DFT results

With scalar-relativistic LDA, we obtain for a single gas-phase pair of neutral In and Ir atoms (ΔE = E$_{pair}$ − ΣE_atom, lowest electronic state identified) (remark: not checked against measurements) a V(r = 0.9 Å) of 457.3 eV and a V(r = 1 Å) of 287.0 eV.
Calculations on an isolated pair of neutral Fe and Ru atoms (lowest electronic state found, relative to the separate atoms) with scalar-relativistic LDA (remark: not checked against measurements) yield a V(r = 0.25 Å) of 11547.2 eV, a V(r = 0.3 Å) of 7425.2 eV, a V(r = 0.35 Å) of 4974.8 eV, a V(r = 0.4 Å) of 3459.6 eV, a V(r = 0.45 Å) of 2466.1 eV and a V(r = 0.5 Å) of 1805.2 eV.
With scalar-relativistic PBE0, we obtain for a single gas-phase pair of neutral Ga and Sb atoms (ΔE = E$_{pair}$ − ΣE_atom, lowest electronic state identified) (remark: not checked against measurements) a V(r = 1.3 Å) of 43.08 eV, a V(r = 1.4 Å) of 27.72 eV, a V(r = 1.5 Å) of 17.70 eV, a V(r = 1.6 Å) of 11.07 eV, a V(r = 1.8 Å) of 3.706 eV and a V(r = 2 Å) of 0.577 eV.
Calculations on a single gas-phase pair of neutral Nb and La atoms (ΔE = E$_{pair}$ − ΣE_atom, lowest electronic state identified) with scalar-relativistic r2SCAN (remark: not checked against measurements) yield a V(r = 0.35 Å) of 8704.7 eV, a V(r = 0.4 Å) of 5984.9 eV, a V(r = 0.45 Å) of 4302.7 eV, a V(r = 0.5 Å) of 3185.1 eV, a V(r = 0.6 Å) of 1812.1 eV and a V(r = 0.7 Å) of 1045.4 eV.
Calculations on a single gas-phase pair of neutral Si and Cr atoms (ΔE = E$_{pair}$ − ΣE_atom, lowest electronic state identified) with scalar-relativistic Hartree-Fock (remark: not checked against measurements) yield a V(r = 1.6 Å) of 6.236 eV, a V(r = 1.8 Å) of 2.755 eV and a V(r = 2 Å) of 0.968 eV.
Calculations on a single gas-phase pair of neutral Al and Ta atoms (ΔE = E$_{pair}$ − ΣE_atom, lowest electronic state identified) with scalar-relativistic MP2 (remark: not checked against measurements) yield a V(r = 0.8 Å) of 270.0 eV.
Calculations on a single gas-phase pair of neutral B and Ni atoms (ΔE = E$_{pair}$ − ΣE_atom, lowest electronic state identified) with scalar-relativistic LDA (remark: not checked against measurements) yield a V(r = 0.35 Å) of 785.9 eV, a V(r = 0.4 Å) of 560.8 eV, a V(r = 0.45 Å) of 408.4 eV, a V(r = 0.5 Å) of 298.7 eV, a V(r = 0.6 Å) of 158.9 eV and a V(r = 0.7 Å) of 83.89 eV.
With scalar-relativistic CCSD(T), we obtain for a single gas-phase pair of neutral Fe and Co atoms (ΔE = E$_{pair}$ − ΣE_atom, lowest electronic state identified) (remark: not checked against measurements) a V(r = 0.25 Å) of 7590.5 eV, a V(r = 0.3 Å) of 4893.6 eV, a V(r = 0.35 Å) of 3329.3 eV, a V(r = 0.4 Å) of 2361.8 eV, a V(r = 0.45 Å) of 1628.8 eV and a V(r = 0.5 Å) of 1131.4 eV.